Calculated properties

wurtzite CdTe, F interstitial / r²SCAN+rVV10 (remark: may include the filling of a band) / binding energy of an extra fluorine atom to the host lattice 1.87 eV
monoclinic HfZr5N4 (space group C2/m, no. 12), F interstitial / DFT (r2SCAN) / binding energy of an extra fluorine atom to the host lattice 3.60 eV / volume occupied by a single inserted F atom 1.9 Å3 / Δμ_tot of the cell upon incorporation of a single F atom 0.00 μB
L10 CoPt, F interstitial / DFT (r2SCAN) / binding energy of an extra fluorine atom to the host lattice -0.24 eV / volume occupied by a single inserted F atom 16.6 Å3 / Δμ_tot of the cell upon incorporation of a single F atom 1.74 μB
cubic V8C7 (space group P4_332, no. 212), F interstitial / DFT (LDA) / binding energy of an extra fluorine atom to the host lattice 2.71 eV / volume occupied by a single inserted F atom 4.9 Å3 / Δμ_tot of the cell upon incorporation of a single F atom 0.00 μB
Fe5GeB2 (space group I4/mcm), interstitial F / DFT (r2SCAN) / binding energy of an extra fluorine atom to the host lattice 0.80 eV / volume occupied by a single inserted F atom 11.4 Å3 / Δμ_tot of the cell upon incorporation of a single F atom 0.93 μB
trigonal SrGe4O9 (space group P321, no. 150), F interstitial / DFT (r2SCAN) (remark: with the framework broken) / binding energy of an extra fluorine atom to the host lattice 0.42 eV
orthorhombic Ta4BTe8 (space group Pbam, no. 55), F interstitial / r²SCAN+rVV10 / binding energy of an extra fluorine atom to the host lattice 2.28 eV / volume occupied by a single inserted F atom 2.3 Å3 / Δμ_tot of the cell upon incorporation of a single F atom 0.00 μB
tetragonal Zr5RuSb2 (space group I4/mcm, no. 140), F interstitial / DFT-PBEsol / binding energy of an extra fluorine atom to the host lattice 4.58 eV / volume occupied by a single inserted F atom 6.7 Å3 / Δμ_tot of the cell upon incorporation of a single F atom 0.00 μB
tetragonal AgCu2SbTe4 (space group I-42m, no. 121), F interstitial / DFT (r2SCAN) / binding energy of an extra fluorine atom to the host lattice 2.43 eV / volume occupied by a single inserted F atom 3.4 Å3 / Δμ_tot of the cell upon incorporation of a single F atom 0.00 μB
MnFe4Si3 (space group Amm2), interstitial F / DFT (r2SCAN) / binding energy of an extra fluorine atom to the host lattice 0.79 eV / volume occupied by a single inserted F atom 6.2 Å3 / Δμ_tot of the cell upon incorporation of a single F atom -2.15 μB
β-Ga2Se3 (space group Cc), interstitial F / DFT (r2SCAN) (remark: may include the filling of a band) / binding energy of an extra fluorine atom to the host lattice 1.68 eV
HfTi2N2 (space group Immm), interstitial F / DFT (r2SCAN) / binding energy of an extra fluorine atom to the host lattice 3.36 eV / volume occupied by a single inserted F atom 3.5 Å3 / Δμ_tot of the cell upon incorporation of a single F atom 0.00 μB
orthorhombic Nb5Ge (space group Cmmm, no. 65), F interstitial / DFT (r2SCAN) (remark: in a cell of 12 atoms) / binding energy of an extra fluorine atom to the host lattice 1.88 eV / volume occupied by a single inserted F atom 10.1 Å3
Mn3CoSi4 (space group R3), interstitial F / DFT (r2SCAN) (remark: with the framework broken) / binding energy of an extra fluorine atom to the host lattice -0.56 eV
Zr4SiN2 (space group Cmcm), interstitial F / DFT-PBEsol / binding energy of an extra fluorine atom to the host lattice 2.49 eV / volume occupied by a single inserted F atom 7.6 Å3 / Δμ_tot of the cell upon incorporation of a single F atom 0.00 μB
hcp Fe (space group P6_3/mmc, no. 194), F interstitial / DFT (r2SCAN) / binding energy of an extra fluorine atom to the host lattice 2.00 eV / volume occupied by a single inserted F atom 12.7 Å3 / Δμ_tot of the cell upon incorporation of a single F atom 1.03 μB